Simulation summary

According to r2SCAN meta-GGA, YScAu2Ga2 in P-3m1 has a Ga 4s electron count per atom (filled states) of 1.3, a Ga 4s-band center vs. EF (occupied states) of -6.91 eV, a Ga 4p electron count per atom (filled states) of 2.7 and a Ga 4p-band center vs. EF (occupied states) of -2.86 eV. According to r2SCAN meta-GGA, La3Zn3Ga2 in Cmcm has a Ga 4s electron count per atom (filled states) of 1.3, a Ga 4s-band center vs. EF (occupied states) of -6.17 eV, a Ga 4p electron count per atom (filled states) of 2.7 and a Ga 4p-band center vs. EF (occupied states) of -1.84 eV. At the r2SCAN meta-GGA level, ZrNiRuIn in F-43m shows an In 5s electron count per atom (filled states) of 1.1, an In 5s-band center vs. EF (occupied states) of -6.84 eV, an In 5p electron count per atom (filled states) of 2.4 and an In 5p-band center vs. EF (occupied states) of -3.39 eV. According to r2SCAN meta-GGA, Zr3Cu4Ga2 in C2/m has a Zr 4d electron count per atom (filled states) of 3.1, a Zr 4d-band center vs. EF (occupied states) of -2.12 eV, a Cu 3d electron count per atom (filled states) of 9.6, a Cu 3d-band center vs. EF (occupied states) of -3.31 eV, a Ga 4s electron count per atom (filled states) of 1.2 and a Ga 4s-band center vs. EF (occupied states) of -6.83 eV. According to r2SCAN meta-GGA, LiNi2Si in Fm-3m has a Ni 3d electron count per atom (filled states) of 9.0, a Ni 3d-band center vs. EF (occupied states) of -2.33 eV, a Si 3p electron count per atom (filled states) of 3.4 and a Si 3p-band center vs. EF (occupied states) of -4.42 eV. At the r2SCAN meta-GGA level, Zr3CoZn in C2/m shows a Zr 4d electron count per atom (filled states) of 3.2, a Zr 4d-band center vs. EF (occupied states) of -1.68 eV, a Co 3d electron count per atom (filled states) of 7.9, a Co 3d-band center vs. EF (occupied states) of -2.11 eV, a Zn 3d electron count per atom (filled states) of 9.9 and a Zn 3d-band center vs. EF (occupied states) of -7.18 eV. According to r2SCAN meta-GGA, MgSeF6 in P21/c has a Se 4p electron count per atom (filled states) of 1.6, an occupied Se 4p band center relative to the valence band maximum of -6.39 eV, a F 2p electron count per atom (filled states) of 5.5 and an occupied F 2p band center relative to the valence band maximum of -3.15 eV. According to r2SCAN meta-GGA, Sr2TaN3 in Cmcm has a Ta 5d electron count per atom (filled states) of 2.8, an occupied Ta 5d band center relative to the valence band maximum of -3.35 eV, a N 2p electron count per atom (filled states) of 4.4 and an occupied N 2p band center relative to the valence band maximum of -2.32 eV. At the r2SCAN+rVV10 level, Tl4Pu3ZrS8 in R-3m shows a Tl 6s electron count per atom (filled states) of 1.9, a Tl 6s-band center vs. EF (occupied states) of -5.85 eV, a Tl 6p electron count per atom (filled states) of 0.9, a Pu 6d electron count per atom (filled states) of 2.0, a Pu 5f electron count per atom (filled states) of 5.4 and a Pu 5f-band center vs. EF (occupied states) of -1.00 eV. According to r2SCAN meta-GGA, Pb2MgWO6 in Fm-3m has an O 2p electron count per atom (filled states) of 5.0 and an occupied O 2p band center relative to the valence band maximum of -2.37 eV. At the r2SCAN meta-GGA level, RbK2GdF6 in C2/m shows a Rb 4p electron count per atom (filled states) of 6.0, an occupied Rb 4p band center relative to the valence band maximum of -7.32 eV, a K 3p electron count per atom (filled states) of 6.0, an occupied K 3p band center relative to the valence band maximum of -10.41 eV, a Gd 5d electron count per atom (filled states) of 1.0 and an occupied Gd 5d band center relative to the valence band maximum of -1.99 eV. At the r2SCAN meta-GGA level, AcCu2Al in R-3m shows an Ac 6d electron count per atom (filled states) of 2.3, an Ac 6d-band center vs. EF (occupied states) of -2.28 eV, an Ac 5f electron count per atom (filled states) of 0.4, an Ac 5f-band center vs. EF (occupied states) of -2.69 eV, a Cu 3d electron count per atom (filled states) of 9.7 and a Cu 3d-band center vs. EF (occupied states) of -3.44 eV. At the r2SCAN+U level, Fe3CrSn2(PO4)6 in R3 shows a Fe 3d electron count per atom (filled states) of 5.6, an occupied Fe 3d band center relative to the valence band maximum of -7.32 eV, a Cr 3d electron count per atom (filled states) of 4.0, an occupied Cr 3d band center relative to the valence band maximum of -3.07 eV, a Sn 5s electron count per atom (filled states) of 1.3 and an occupied Sn 5s band center relative to the valence band maximum of -4.90 eV. At the r2SCAN meta-GGA level, Ti2VNi12Al in P-6m2 shows an Al 3p electron count per atom (filled states) of 2.6 and an Al 3p-band center vs. EF (occupied states) of -4.43 eV. At the r2SCAN meta-GGA level, Y2Pd5Zn2In in P4/mbm shows an Y 4d electron count per atom (filled states) of 2.0, an Y 4d-band center vs. EF (occupied states) of -3.03 eV, a Pd 4d electron count per atom (filled states) of 9.4, a Pd 4d-band center vs. EF (occupied states) of -3.41 eV, a Zn 3d electron count per atom (filled states) of 9.9 and a Zn 3d-band center vs. EF (occupied states) of -7.82 eV. At the r2SCAN+rVV10 level, KSbCl4 in C2/c shows a K 3p electron count per atom (filled states) of 6.0, an occupied K 3p band center relative to the valence band maximum of -11.88 eV, a Sb 5s electron count per atom (filled states) of 1.9, an occupied Sb 5s band center relative to the valence band maximum of -7.29 eV, a Sb 5p electron count per atom (filled states) of 2.1 and a Cl 3p electron count per atom (filled states) of 5.5. At the r2SCAN meta-GGA level, Nd5Zr3Ni16As12 in P-62m shows an As 4s electron count per atom (filled states) of 1.5, an As 4s-band center vs. EF (occupied states) of -12.24 eV, an As 4p electron count per atom (filled states) of 3.8 and an As 4p-band center vs. EF (occupied states) of -4.53 eV. At the r2SCAN+rVV10 level, Ca5P2 in C2/c shows a P 3p electron count per atom (filled states) of 4.9 and a P 3p-band center vs. EF (occupied states) of -2.97 eV. At the r2SCAN+rVV10 level, LaSe2 in P21/c shows a La 5d electron count per atom (filled states) of 1.8, a La 4f electron count per atom (filled states) of 0.2, an occupied La 4f band center relative to the valence band maximum of -1.93 eV, a Se 4p electron count per atom (filled states) of 4.4 and an occupied Se 4p band center relative to the valence band maximum of -2.76 eV. According to r2SCAN meta-GGA, Ca6Al2Sb in Immm has an Al 3p electron count per atom (filled states) of 3.3, an Al 3p-band center vs. EF (occupied states) of -1.36 eV, a Sb 5s electron count per atom (filled states) of 1.8, a Sb 5s-band center vs. EF (occupied states) of -9.35 eV, a Sb 5p electron count per atom (filled states) of 4.8 and a Sb 5p-band center vs. EF (occupied states) of -2.49 eV. According to r2SCAN+rVV10, Ba2ScPuS6 in P21/c has a S 3p electron count per atom (filled states) of 4.8 and an occupied S 3p band center relative to the valence band maximum of -1.67 eV. According to r2SCAN+rVV10, C14H10N2O in P21 has a N 2p electron count per atom (filled states) of 3.5 and an occupied N 2p band center relative to the valence band maximum of -3.71 eV. At the r2SCAN+rVV10 level, cubic antiperovskite Ba3BiN shows a N 2p electron count per atom (filled states) of 4.8 and an occupied N 2p band center relative to the valence band maximum of -1.15 eV. According to r2SCAN+rVV10, Y4SbSe3 in Cmmm has an Y 4d electron count per atom (filled states) of 2.2, a Sb 5s electron count per atom (filled states) of 1.5, a Sb 5s-band center vs. EF (occupied states) of -10.17 eV, a Sb 5p electron count per atom (filled states) of 3.9, a Sb 5p-band center vs. EF (occupied states) of -3.12 eV and a Se 4p electron count per atom (filled states) of 4.6.